DFT results

Si(100)-(2×1), with one H on each dimer atom, surface Si atom (bonded to 3 Si; 2.7 Å below the adsorbate-free surface's top heavy atom; one of 2 alike) beside intact adsorbed CH2, coverage 0.85 per nm² by r²SCAN ΔSCF on r²SCAN+rVV10 geometries (remark: at best metastable, as a reacted form is lower; a bond of the surface opens; less sure, as electrons probably drifted into a level that the hole pulls down) => core-level Si 2p3/2 binding energy (from the vacuum level of the adsorbate-free surface, calibrated to one measured line) 103.44 eV, core-level Si 2p3/2 binding-energy shift (relative to the substrate's own line) -0.41 eV, final-state (screening) part of the Si 2p3/2 shift (relative to the substrate's own line) -0.47 eV